Simulation summary

crystal  symmetry  case  theory  result  lab value
Re2BeO8  P-3m1  -  HSE06  computed E_gap 5.17 eV  -
CuRu2MgY4  R-3m  -  r2SCAN  bulk modulus B 86 GPa  -
CsIrP  P4/nmm  -  r2SCAN+rVV10  C_abs/V of a small sphere in water (400–700 nm) 17 μm²/μm³; C_abs/V of a small sphere in water (700–1350 nm) 11 μm²/μm³  -
PuP  Fm-3m  -  r2SCAN  ΔEf -1.49 eV/atom  formation enthalpy -318 kJ/mol (298 K)
C5H6BrClN4  C2/c  -  r2SCAN+rVV10 shifted to the HSE06 gap  energy at which direct absorption first reaches 1 per micrometre 4.33 eV; computed offset of the absorption onset above the band gap 0.01 eV; energy at which direct absorption first reaches 10 per micrometre 4.38 eV; α_direct at λ = 589 nm 0.00 per μm; ideal PCE at 0.5 μm absorber thickness (direct transitions only) 0.0 %  -
Ba4Nd4Zn3PtO15  P63mc  -  r2SCAN  VB1–VB2 splitting 0.00 eV  -
NaCeIrH6  F-43m  -  r2SCAN  lightness in the CIE L*a*b* color space 46; CIELAB a* 12; CIE 1976 b* coordinate 15; C* value in CIELAB color space 19  -
V2K4O5S2  C2/m  -  r2SCAN  energy above hull (E_hull) 10 meV per atom; cohesive energy per atom 4.68 eV/atom; D_calc 2.48 g/cm^3  -
Cs2U3OsO12  R-3m  -  r2SCAN  average Cs Bader charge 0.92 e; average U Bader charge 2.97 e; average Os Bader charge 2.50 e; average O Bader charge -1.10 e  -
Sr3YCrO6  R-3c  -  r2SCAN+U  energy above hull (E_hull) 0.0 meV per atom; D_calc 5.34 g/cm^3  -
RhGaCuSe4  P4_122  -  r2SCAN  NN Cu–Se separation 2.39 angstrom; NN Rh–Se separation 2.48 angstrom; NN Ga–Se separation 2.55 angstrom  -
SnPd6Ba2Sb  C2/m  -  r2SCAN  unscreened Drude plasma frequency ħω_p 2.72 eV; minimum principal-axis bare plasma energy ħω_p,min 2.20 eV; energy of the lowest plasmon mode 10.00 eV; solar absorptance of an opaque sample 48 %; daylight transmission at 10 nm thickness 29 %; hyperbolic window width 0.00 eV  -
SnGeO3  P2_1/c  119Sn Mössbauer spectrum  r2SCAN+rVV10  Sn isomer shift relative to CaSnO3 or SnO2 3.22 mm/s; ΔEQ(Sn) 1.84 mm/s; tin electric field gradient (Vzz) -21.2 ×10²¹ V/m²; EFG asymmetry parameter η at the Sn site 0.52  -
Ir3RuV4  Pmc2_1  -  r2SCAN  number of electrons in occupied 3d states per V atom 3.8; mean energy of the filled vanadium 3d states measured from the Fermi level -2.61 eV; number of electrons in occupied 4d states per Ru atom 7.3; mean energy of the filled ruthenium 4d states measured from the Fermi level -3.07 eV; number of electrons in occupied 5d states per Ir atom 7.9; mean energy of the filled iridium 5d states measured from the Fermi level -3.90 eV  -
Sn2Co2Hf7  Imm2  -  r2SCAN  unscreened Drude plasma frequency ħω_p 3.49 eV; minimum principal-axis bare plasma energy ħω_p,min 1.38 eV; energy of the lowest plasmon mode 17.00 eV; solar absorptance of an opaque sample 45 %; daylight transmission at 10 nm thickness 25 %; hyperbolic window width 0.00 eV  -
ordered Sr0.75Ca0.25  Pmmm  -  r2SCAN  V/N 53.0 A^3/atom  -